Cs2NbSBr5 [I4mm], Bi substituting for S, 1 in 4 by r2SCAN meta-GGA -> lattice constant a 7.658 Å, lattice constant c 11.00 Å, mean distance from the doped site to its nearest neighbour 2.752 Å, change in volume per atom 1.770 %
Br3 Rh1, sulfur atom occupying a bromine lattice site in a sheet, on 1 of 24 sublattice sites by HSE06 hybrid DFT -> computed widest gap near the Fermi level 1.940 eV, computed gap between filled and empty levels 1.940 eV, net spin moment of the cell 1 μB, largest spin moment on one atom 0.502 μB
Fe1 La1 Si3 [I4mm, No. 107] by r2SCAN meta-GGA -> formation energy -0.47 eV/atom
Sb2 Sn1 Ti6 (10-10) [P-62m, No. 189], 18.6 Å thick by DFT (PBEsol) -> surface energy 1.73 J/m2